{"formula": "CaAg2SiSe3S", "sg": "P1, #1", "xc": "HSE", "remark": "doubtful: the cell and its end members may not have kept one structure", "CaAg2SiSe4–CaAg2SiS4 mixing energy (I222 endmembers as reference) [meV/atom]": -1.100}